The (321) surface plane of cubic Cu4Pd12Se3S4 in I-43m, No. 217 was studied in RPBE, where its DFT-RPBE adsorption energy E_ads of H equals -0.14 eV.

Within RPBE, the (001) surface of MgTiON in P4/nmm (slab: large) is found to have a DFT-RPBE adsorption energy E_ads of H of 0.43 eV.

Within RPBE, the (001) surface plane of monoclinic RbBa2Pt8 in Cm, No. 8 is found to have a DFT-RPBE adsorption energy E_ads of H of -0.80 eV.

The (100) surface plane of monoclinic Ga5GeBiAs3 in Cm, No. 8 was studied in RPBE (remark: relaxed again to a volume 8% larger than its try's), where its DFT-RPBE adsorption energy E_ads of H equals -0.33 eV, its adsorption energy of OH calculated with the RPBE functional equals -0.10 eV and its RPBE adsorption energy of H relative to that of OH equals -0.23 eV.

The (102) surface plane of tetragonal Sc2Ni2SnTe in I-42d, No. 122 was studied in RPBE, where its DFT-RPBE adsorption energy E_ads of H equals -1.00 eV.

The (010) surface plane of marcasite-type copper diselenide (slab: large) was studied in RPBE, where its DFT-RPBE adsorption energy E_ads of H equals 0.44 eV, its adsorption energy of CO calculated with the RPBE functional equals -0.05 eV and its RPBE adsorption energy of H relative to that of CO equals 0.48 eV.

The (010) surface plane of orthorhombic Pt3B in P2221, No. 17 (slab: large) was studied in RPBE, where its DFT-RPBE adsorption energy E_ads of H equals -0.20 eV, its DFT-RPBE adsorption energy E_ads of S equals -0.67 eV and its difference in energy of adsorption (H minus S) at the GGA-RPBE level equals 0.47 eV.

monoclinic Zr6C5O in C2/m, No. 12 was studied in RPBE, where its DFT-RPBE adsorption energy E_ads of H equals -0.15 eV.

Within RPBE, the (001) surface plane of monoclinic Sc5Se6S2 in P21, No. 4 is found to have a DFT-RPBE adsorption energy E_ads of H of 0.23 eV, an adsorption energy of OH calculated with the RPBE functional of -0.06 eV and a RPBE adsorption energy of H relative to that of OH of 0.30 eV.

TaNb4S4 in Pm was studied in RPBE, where its DFT-RPBE adsorption energy E_ads of H equals -0.94 eV.

The (100) surface plane of orthorhombic Ta2Pd3Te5 in Pnma, No. 62 (slab: large) was studied in RPBE, where its DFT-RPBE adsorption energy E_ads of H equals 0.89 eV, its adsorption energy of OOH calculated with the RPBE functional equals 4.56 eV and its RPBE adsorption energy of H relative to that of OOH equals -3.67 eV.

The (001) surface plane of tetragonal Fe5Te4 in P4mm, No. 99 (slab: large) was studied in RPBE, where its DFT-RPBE adsorption energy E_ads of H equals 0.49 eV, its adsorption energy of CO calculated with the RPBE functional equals -1.01 eV and its RPBE adsorption energy of H relative to that of CO equals 1.50 eV.

The (001) surface plane of monoclinic Pt10As3Te17 in Cm, No. 8 was studied in RPBE, where its DFT-RPBE adsorption energy E_ads of H equals 0.07 eV.

Within RPBE, Co2ZnGa4Ge in P-1 is found to have a DFT-RPBE adsorption energy E_ads of H of 0.01 eV.

Within RPBE, the (001) surface plane of orthorhombic NbPd3Te in Pmmn, No. 59 is found to have a DFT-RPBE adsorption energy E_ads of H of -0.06 eV.

Within RPBE, the (100) surface plane of orthorhombic Hf3PdSb7 in Pnma, No. 62 is found to have a DFT-RPBE adsorption energy E_ads of H of 0.03 eV.